Simulation summary

the gas-phase dissociative ionization e⁻ + TaF2Cl3 → TaF2Cl2 + Cl⁺ + 2 e⁻ by PBE0-D3(BJ)//ωB97X-D3(BJ) (remark: not checked against measurements) => thermodynamic energy threshold E_thr at 0 K 16.96 eV
gas-phase dissociative ionization e⁻ + HfCl3(OPh) → HfCl3 + OPh⁺ + 2 e⁻ by r2SCAN-D4//ωB97X-D3(BJ) (remark: not checked against measurements) => thermodynamic energy threshold E_thr at 0 K 13.21 eV
gas-phase electron-impact dissociative ionization IrS + e⁻ → Ir⁺ + S + 2e⁻ by PBE0-D3(BJ)//ωB97X-D3(BJ) (remark: not checked against measurements; includes a large, rough spin-orbit shift; a ground state's spin is unsure) => thermodynamic energy threshold E_thr at 0 K 13.07 eV
the gas-phase ion-pair formation e⁻ + Ru(CO)3(py) → Ru(CO)2(py)⁻ + CO⁺ + e⁻, py: pyridine by r2SCAN-D4//ωB97X-D3(BJ) (remark: not checked against measurements) => thermodynamic energy threshold E_thr at 0 K 14.43 eV
gas-phase dissociative ionization e⁻ + SiMe2(NiPr2) → SiMe2 + NiPr2⁺ (rearranged) + 2 e⁻ by B2GP-PLYP-D3(BJ)//ωB97X-D3(BJ) (remark: not checked against measurements) => thermodynamic energy threshold E_thr at 0 K 7.90 eV
gas-phase negative-ion formation process ClF + e⁻ → F + Cl⁻ by PBE0-D3(BJ)//ωB97X-D3(BJ) (remark: not checked against measurements) => thermodynamic energy threshold E_thr at 0 K -0.98 eV
gas-phase dissociative electron attachment e⁻ + InCl2(OMe) → InCl(OMe) + Cl⁻ by CCSD(T)//ωB97X-D3(BJ) (remark: not checked against measurements) => thermodynamic energy threshold E_thr at 0 K 0.20 eV
dissociative electron attachment to gas-phase AlCl₂(PH₃) producing AlCl₂⁻ and PH₃ by r2SCAN-D4//ωB97X-D3(BJ) (remark: not checked against measurements) => thermodynamic energy threshold E_thr at 0 K -1.50 eV
the gas-phase ion-pair formation e⁻ + HfCp2(NH2)2 → HfCp2(NH2)⁺ + NH2⁻ + e⁻ by PBE0-D3(BJ)//ωB97X-D3(BJ) (remark: not checked against measurements) => thermodynamic energy threshold E_thr at 0 K 8.33 eV
TeF₂⁺ formation from gas-phase TeOF₂ (e⁻ + TeOF₂ → TeF₂⁺ + O + 2e⁻) by r2SCAN-D4//ωB97X-D3(BJ) (remark: not checked against measurements) => thermodynamic energy threshold E_thr at 0 K 13.67 eV
dissociative ionization of gaseous Sn(SiH₃) by electron impact yielding Sn⁺ + SiH₃ + 2 e⁻ by r2SCAN-D4//ωB97X-D3(BJ) (remark: not checked against measurements) => thermodynamic energy threshold E_thr at 0 K 9.34 eV
gas-phase electron-impact dissociative ionization GaF(NH₂) + e⁻ → F⁺ + Ga(NH₂) + 2e⁻ by r2SCAN-D4//ωB97X-D3(BJ) (remark: not checked against measurements) => thermodynamic energy threshold E_thr at 0 K 21.21 eV
the gas-phase dissociative electron attachment e⁻ + SnCl3(OAc) → SnCl3⁻ + OAc by ωB97M-V//ωB97X-D3(BJ) (remark: not checked against measurements) => thermodynamic energy threshold E_thr at 0 K -0.41 eV
gas-phase DEA reaction GeHF₂ + e⁻ → GeF₂⁻ + H by PBE0-D3(BJ)//ωB97X-D3(BJ) (remark: not checked against measurements) => thermodynamic energy threshold E_thr at 0 K 0.21 eV
gas-phase electron-impact dissociative ionization InH(OH₂) + e⁻ → H⁺ + In(OH₂) + 2e⁻ by r2SCAN-D4//ωB97X-D3(BJ) (remark: not checked against measurements) => thermodynamic energy threshold E_thr at 0 K 16.17 eV
fragmentation of gaseous MgI(OH) into MgI and OH⁻ upon electron capture by B2GP-PLYP-D3(BJ)//ωB97X-D3(BJ) (remark: not checked against measurements) => thermodynamic energy threshold E_thr at 0 K 2.80 eV